First-principles data

Task: estimate the r2SCAN+U result for La2MgWO6 (space group P-1).
Answer: magnetic moment per atom 0.00 μ_B/atom

Q: What does r2SCAN+U+rVV10 give for Mn(SO4)2 (space group C2/m)?
A: The magnetic moment per atom is 0.00 μ_B/atom.

Q: What does DFT-r2SCAN give for Sr8AgSn2 (space group C2/m)?
A: The magnetic moment per atom is 0.13 μ_B/atom.

Q: What does r2SCAN+U give for FeGa2O4 (space group I4_1/amd)?
A: The magnetic moment per atom is 0.00 μ_B/atom.

Q: What does r2SCAN+rVV10 give for NiGa2Te4 (space group P1)?
A: The magnetic moment per atom is 0.00 μ_B/atom.

Q: What does DFT-r2SCAN give for NpCuAs2 (space group P4/nmm)?
A: The magnetic moment per atom is 0.00 μ_B/atom.

Q: What does r2SCAN+rVV10 give for K3PaU2Te6 (space group C2/m)?
A: The magnetic moment per atom is 0.00 μ_B/atom.

Q: What does DFT-r2SCAN give for NbMnIr6 (space group P-6m2)?
A: The magnetic moment per atom is 0.00 μ_B/atom.

Q: What does DFT-r2SCAN give for TiCoCuGa (space group F-43m)?
A: The magnetic moment per atom is 0.00 μ_B/atom.

Q: What does DFT-r2SCAN give for Ti5Nb (space group Amm2)?
A: The magnetic moment per atom is 0.00 μ_B/atom.

Task: estimate the DFT-r2SCAN result for Cu2NiSe3 (space group Cc).
Answer: magnetic moment per atom 0.00 μ_B/atom

Q: What does DFT-r2SCAN give for Mo2CoPt (space group Pmmm)?
A: The magnetic moment per atom is 0.00 μ_B/atom.

Q: What does r2SCAN+U give for BaSrCoF6 (space group P-31c)?
A: The magnetic moment per atom is 0.33 μ_B/atom.

Task: estimate the DFT-r2SCAN result for NbMoNi14 (space group P4/mmm).
Answer: magnetic moment per atom 0.25 μ_B/atom

Q: What does DFT-r2SCAN give for LiUTa2N4 (space group P2/m)?
A: The magnetic moment per atom is 0.00 μ_B/atom.

Q: What does DFT-r2SCAN give for AcPtGeO6 (space group P312)?
A: The magnetic moment per atom is 0.11 μ_B/atom.

Task: estimate the DFT-r2SCAN result for Ti2PtZn2 (space group I4/mmm).
Answer: magnetic moment per atom 0.00 μ_B/atom

Task: estimate the r2SCAN+U+rVV10 result for Cs3Cu2Cl7 (space group Ccce).
Answer: magnetic moment per atom 0.00 μ_B/atom

Q: What does r2SCAN+rVV10 give for Y6BeBr10 (space group P-1)?
A: The magnetic moment per atom is 0.05 μ_B/atom.

Task: estimate the DFT-r2SCAN result for Zr2Co2Ir2ZnIn (space group P-4m2).
Answer: magnetic moment per atom 0.00 μ_B/atom

Task: estimate the DFT-r2SCAN result for CrCo2Ni (space group R-3m).
Answer: magnetic moment per atom 0.01 μ_B/atom

Q: What does DFT-r2SCAN give for Ti5PtSb2 (space group I4/mcm)?
A: The magnetic moment per atom is 0.23 μ_B/atom.

Task: estimate the r2SCAN+U result for NiIrF6 (space group R-3).
Answer: magnetic moment per atom 0.38 μ_B/atom

Task: estimate the r2SCAN+U+rVV10 result for KLiMnI4 (space group I-4).
Answer: magnetic moment per atom 0.00 μ_B/atom